DFT results

According to DD-r2SCAN + one-dimensional multiphonon theory with HSE06 coupling, the N_Si–Sn_Si pair in diamond cubic Si in Fd3̄m (net spin 0 μB at charge +1 and 1 μB at charge 0) (remark: such values missed their lab check badly, and real capture can be far faster) has a σp(T = 300 K) for direct multiphonon capture of a hole at a defect of charge 0 of 3.6e-16 cm².
According to rev-vdW-DF2, an ordered monolayer of the amine C18H39N (R-NH2 → RNH2*, R = octadecyl) on bare (101̄0)-oriented GaN surface (2.43 molecules per nm², 2 per cell) (remark: this kind of calculation missed its lab check; protons moved, so the layer isn't quite the equation's product) has a z_max(molecules) − z_max(uncoated surface), excluding H atoms of 11.6 Å.
At the PBEsol on r2SCAN geometries level, Os migration by the interstitial mechanism in TiSi in Pnma (axes b < c < a) (remark: not checked against measurements) shows a diffusion barrier along [010] of 1.33 eV, a migration energy for three-dimensional diffusion of 1.64 eV and a transition-state solution energy of Os, highest saddle, vs. elemental bulk Os of 5.67 eV.
According to HSE06 on r2SCAN+rVV10 geometries, a single GaSe sheet placed on a single polar sheet of CuBiP₂Se₆ (√3×√3 on 1×1 cells, rotated by 30°, the polar layer strained to fit, the polar layer's dipole towards GaSe, which lies on its side with the Cu) (remark: not checked against measurements) has a calculated E_gap of 2.19 eV.
At the RPBE//r2SCAN+rVV10 level, the reaction 1/2 Cl2(g) → Cl(surface) on initially bare Au(111), after adsorbing 10.3 Cl per nm² (0.87 nm² cell) (remark: r2SCAN+rVV10 missed its lab check; a rebuilt layer, which a real surface needn't reach) shows an average ΔE of reaction over the coverage range from zero to the present coverage of -0.41 eV and an avg. reaction energy, initial coverage 6.9 nm⁻², final coverage as stated of -0.16 eV.
According to r2SCAN with spin–orbit coupling + Boltzmann transport with a constant mean free path, monoclinic cobalt palladium tantalum selenide Co₂PdTa₄Se₁₂ in C2/m (r2SCAN structure, axes b < a < c) (remark: not checked against measurements; without dispersion, so weakly bound layers or chains may lie too far apart; its Fermi surface is small, so slight doping could change this greatly) has a transverse ordinary magnetoresistance Δρ/ρ0 (three-axis mean, B × mean free path = 100 T·nm) of 5.4 %, a transverse ordinary magnetoresistance Δρ/ρ0 (three-axis mean, B × mean free path = 1000 T·nm) of 160 %, a three-axis-averaged longitudinal orbital magnetoresistance at Bλ = 100 T·nm of 2.6 % and a three-axis-averaged longitudinal orbital magnetoresistance at Bλ = 1000 T·nm of 48 %.
According to r2SCAN+rVV10//rev-vdW-DF2, dissociation of adsorbed SiF₄ into SiF₃* and F* on the Ru/Si-terminated (110) surface of CsCl-type RuSi at a Cl precoverage of 3.1 nm⁻² (0.97 nm² cell) (remark: the same calculation in rev-vdW-DF2 missed its lab check on clean surfaces' barriers; DFT didn't follow the whole path; it binds differently on the clean surface) has a ΔEa,app (covered − clean), with gas-phase reference states of -0.17 eV.
According to r2SCAN ΔSCF on r2SCAN+rVV10 geometries, a surface Hf atom (bonded to 4 O and 2 F, and to O of the adsorbate; 1.0 Å below the adsorbate-free surface's top heavy atom) beside intact adsorbed EtOH on fluorinated m-HfO₂(001) with 7.6 bridging F/nm² (coverage 0.95 per nm²) (remark: its lab check passed, but had no case like this; one of several forms of this termination; the surface is metastable, as it has a lower form; its calibration, in a metal, may not carry over; less sure for a transition metal in a compound) has a binding energy Eb of the hafnium 4f7/2 level with respect to the vacuum level of the surface without adsorbates (calibrated to one measured line) of 22.69 eV.
At the LAK on r2SCAN geometries level, an O atom (bonded to 1 Ga and 3 Zn at 1.85 to 2.45 Å) in a-InGaZnO (In:Ga:Zn = 1:3:6) (defect-free, quenched sample 8) (remark: such values missed their lab check; a learned potential made the glass) shows a ¹⁷O quadrupolar coupling constant C_Q of 2.40 MHz.
According to optB88-vdW on rev-vdW-DF2 geometries, an ordered monolayer of the alkyne C14H26 (R-C≡CH → RCC* + ½ H2, R = dodecyl) on bare Ta(110) (remark: not checked against measurements; a small difference, which magnifies errors) has a differential reaction energy per molecule from 3.72 to 4.35 molecules/nm² (negative = favorable) of -4.7 eV and a differential reaction energy per molecule from 4.35 to 5.21 molecules/nm² (negative = favorable) of -4.6 eV.
According to r2SCAN+rVV10, the etch step (*O)SiF3 + HF(g) → *OH + SiF4(g) (HF breaking the last Si-O back bond; once the site has reacted with 2 HF) on α-cristobalite SiO2(101) with 4.9 NH2 per nm² (1.63 nm² cell) (remark: the surface is metastable, as it has a lower form) has an energy of the highest occupied state of the initial slab, referenced to vacuum of -6.18 eV, an energy of the lowest unoccupied state of the initial slab, referenced to vacuum of -0.70 eV and a change in outward dipole moment per cell from the initial surface to the transition state of -0.54 e Å.
According to HSE06 ΔSCF on r2SCAN+rVV10 geometries, an O atom (in CHO2; bonded to C, and to Ti of the surface; one of 2 alike) of reacted HCOOH (split into CHO2 (on Ti) and H (on O)) on clean rutile TiO₂(110) surface (coverage 0.87 per nm²) (remark: not checked against measurements; other products may be lower) has an O 1s core-electron binding energy shift (ΔCEBE) relative to O bound to C in an isolated HCOOH molecule of -0.75 eV.
According to LAK on r2SCAN geometries, a Ga atom (bonded to 4 O; 3.82 Å from the defect) at interstitial H (charge +1; as a hydroxyl; nearest metals Zn at 2.3 Å, Ga at 2.6 Å, Ga at 2.6 Å, Zn at 2.6 Å and Zn at 2.7 Å) in amorphous Ga-Zn oxide (Ga:Zn = 1:1) (remark: such values missed their lab check; a learned potential made the glass) has a ⁷¹Ga quadrupolar coupling constant C_Q of -22.1 MHz.
At the optB88-vdW on rev-vdW-DF2 geometries level, an ordered monolayer of the thiol C12H26S (R-SH → RS* + ½ H2, R = dodecyl) on pristine (0001) facet of Re (5.08 molecules per nm², 1 per cell) (remark: this kind of calculation missed its lab check; such changes were mostly too negative; noisy by about 0.05 eV) shows a work function change upon coating of -1.73 eV.
At the HSE06 ΔSCF on r2SCAN+rVV10 geometries level, a Si atom (in Cl2HOSi; bonded to O and 2 Cl, and to O of the surface) of the adsorbed product of the step O-SiCl3* + H2O → O-SiCl2(OH)* + HCl (earlier: SiCl4 binds at O-H and loses Cl as HCl) on amorphous InGaZnO₄ with 6.9 OH groups/nm² (coverage 0.86 per nm²) (remark: its lab check passed, but had no case like this; one small patch, and a learned potential made the glass; the surface is metastable, as it has a lower form; the product may have lower forms) shows a binding energy Eb of the silicon 2p3/2 level with respect to the vacuum level of the surface without adsorbates (calibrated to one measured line) of 107.69 eV.
According to ωB97X-D3(BJ), the gas-phase formation of NbF₂I₃ and HF from NbF₃I₂ and HI by protonolysis has an activation entropy at 298 K and 1 bar relative to the separated reactants on the singlet surface of -154.6 J/(mol K) and a ZPE correction to the singlet barrier height measured from the isolated reactants of -0.5 kJ mol⁻¹.
At the transition-state theory on r2SCAN+rVV10 level, the reaction (O)2InMe* + H2O → (O)2In(OH)* + CH4 (co-reactant's ligand exchange; following O-H* + InMe3 → O-InMe2* + CH4 and then O-H* + O-InMe2* → (O)2InMe* + CH4; the grafted In is bonded to three O of the surface) on hydroxylated In₂O₃ (bixbyite) (111), 3.4 bridging OH/nm^2 (1.78 nm² cell) (remark: this method missed its lab check on barriers; the barrier may be largely the molecule's release from another site) shows a log10 of the rate constant in s⁻¹ from the adsorbed state at 400 °C of 0.5.
According to transition-state theory on r2SCAN+rVV10, the reaction Si-O + H2 → Si-H + H-O of one molecule with one Si-O bond in MgSiO₃ with an amorphous structure (at one 1.68 Å bond picked as typical, with the attacked Si bonded to 4 O, and the leaving O to 2 Si and 1 Mg at angles of 90° and 154° to the bond) (remark: not checked against measurements; a learned potential made the glass; may be several orders of magnitude too high; the search is unsure in glasses with a metal; no tunnelling or back reaction) has a common logarithm of the rate constant in s⁻¹ at T = 25 °C, given a molecule neighboring the bond of -31.5 and a reaction rate per bond at 25 °C in equilibrium with a gas reservoir at 1 bar (log10 of the value in s⁻¹) of -36.7.
At the RPBE//rev-vdW-DF2 level, SiH₃SiHSiH₃ on the N(CH₃)₂-modified TaSi₂(101̄2) slab (silicon termination, initial N(CH₃)₂ surface density 3.9 per nm²) (1.53 nm² cell) (remark: the same calculation in rev-vdW-DF2 missed its lab check on clean surfaces; the layer rearranges into a higher form than its reference, and a lower one may exist; an adsorbed state may be short-lived; an adsorbate has partly split) shows a change in adsorption energy relative to the clean surface (positive = weaker binding) of 1.43 eV.
At the r2SCAN level, the Crᵢ defect in orthorhombic N2 O1 Si2 in Cmc2₁ (in the lowest form on its migration path) (remark: a rival form or path lies close; the supercell may bias an open shell's anisotropy; not checked against measurements) shows a lowest principal value of the elastic dipole tensor for q = +2, EF = E_VBM (positive = expansive) of -11.8 eV, a middle principal elastic dipole moment at charge +2, Fermi level at VBM (sign convention: positive expands the crystal) of -6.6 eV and a largest principal value of the elastic dipole tensor in charge state +2 with the Fermi level at the VBM (positive for lattice expansion) of -2.7 eV.
According to HSE06, oxygen interstitial close to the amorphous HfO₂/amorphous InGa₃Zn₂O₈ interface (3.4 Å into the amorphous HfO2 from interface 2, bonded to 2 Hf + 1 O at charge +2, bonded to 3 Hf at charge -2) (remark: one site in one model; a metastable level; the defect moves or rebonds away from this site; its depth differs with its charge; this method missed its lab check) has a depth of the (-1/-2) defect level below the conduction band edge of amorphous InGa₃Zn₂O₈ of 1.62 eV, a -1/-2 CTL referenced to the VBM of amorphous HfO₂ of 1.15 eV and a depth of the (-1/-2) defect level below the conduction band edge of amorphous HfO₂ of 4.40 eV.
According to r2SCAN+rVV10//rev-vdW-DF2, SiH₃N(C(CH₃)(NCH(CH₃)₂))(CH(CH₃)₂)* dissociation to SiH₃* + iPr-MeAMD* over the nickel-terminated (100) facet of δ-Ni₂Si (lattice constants b < a < c) (iPr-amd: N,N'-diisopropylacetamidinate) (remark: the same calculation in rev-vdW-DF2 missed its lab check; a lower, chelated state may have been missed; it probably has a faster way to split) has an activation energy (Ea) relative to the adsorbed reactant state of 0.94 eV.
According to HSE06 at r2SCAN's lattice, the B_In–Hᵢ pair in zincblende InP in F4̄3m (charge +1, C3v symmetry, local vibrational mode: the 3rd highest of 10, a bend or wag of H across its bond to P, 2-fold degenerate) has an ω_harm (64-site cell, 1 k-point) of 585 cm^-1.
At the HSE06 level, an O vacancy with added 2 F near the interface of monoclinic HfO2(001) on amorphous SiO2 (0.5 Å into the monoclinic HfO2 from interface 2) (remark: one site in one model; includes a wider rearrangement of the stack; not checked against measurements) shows an E_bind(2 F) referenced to free atoms, positive for binding, q = 0 for both initial and final states of 12.45 eV, a binding energy (positive if bound) relative to 2 free F atoms (Fermi level at the VBM of monoclinic HfO2) of 5.92 eV, a binding energy (positive if bound) relative to 2 free F atoms (Fermi level at mid-gap of monoclinic HfO2) of 11.60 eV and a binding energy (positive if bound) relative to 2 free F atoms (Fermi level at the CBM of monoclinic HfO2) of 11.96 eV.